* Ti3Mn4P4 [Immm]: DFT-r2SCAN net magnetic moment μ 0.0 Bohr magnetons per atom
* K3Tb2YO6 [C2/m]: r2SCAN shifted to the HSE06 gap refractive index extrapolated to infinite wavelength 1.81, ion-clamped dielectric constant 3.26, refractive index at 589 nm 1.83, Δn(λ → ∞) 0.073, Δn at 589 nm 0.078, ν_d 42